DFT results

Compound  Symmetry  System  Theory  Remark  Result
ZrIn2Ga  I4/mmm  (100) face, 6.1 Å thick  r2SCAN  -  density of electronic states g(E) within roughly 0.2 eV on either side of the Fermi level 0.590 states/eV per atom
3R-CuAlO2  -  ruthenium atom occupying an aluminum lattice site (Ru_Al), site fraction 1/7  r2SCAN  -  energy of substitution 6.38 eV
Ba2In2O5  C2/m  potassium atom occupying a barium lattice site (K_Ba), dopant: K, 25%  r2SCAN+rVV10  -  net μ_spin per cell 1 μ_B; maximum site-projected spin moment 0.573 μ_B
NiAs-type MgTe  P63/mmc  Sn substituting for Te, 1 in 36  r2SCAN+rVV10  -  net μ_spin per cell 2 μ_B; maximum site-projected spin moment 0.627 μ_B
Ti2TaMo2  R-3m  (0001) face, 13.9 Å thick  r2SCAN  -  vacuum work function 3.61 eV
Cd2Zn4S5Se  Pm  gallium atom occupying a cadmium lattice site (Ga_Cd) (next to 3 S and 1 Se), site fraction 1/4  r2SCAN  -  energy of substitution 1.29 eV
Pd3Tl2SeS  R3m  -  LDA  -  density of electronic states g(E) within roughly 0.4 eV on either side of the Fermi level 0.547 states/eV per atom
HgAs2  P-3m1  (11-20) face, 11.1 Å thick  LDA  doubtful  vacuum work function 4.64 eV
MgPtCu4  F-43m  neutral copper monovacancy (V_Cu), pure-element reservoirs, 24-atom supercell  HSE06  doubtful: it includes the strain energy of another functional's geometry  ΔEf 0.51 eV
MnSe  P4/nmm  bismuth atom occupying a manganese lattice site (Bi_Mn), site fraction 1/16  rVV10  -  lattice parameter a 4.089 Å; lattice parameter c 5.514 Å; ⟨d⟩ from the doped site to its 4 NNs 2.897 Å; volumetric strain based on volume per atom 2.830 %
HgNO3I  Pnma  -  PBEsol+D3(BJ)  -  calculated minimum vertical band gap 2.034 eV
PdAg2GaF6  P-1  -  HSE06  doubtful: the average over energy may be far from the value at the Fermi level itself, and can even change the other way  density of electronic states g(E) within roughly 0.4 eV on either side of the Fermi level 0.247 states/eV per atom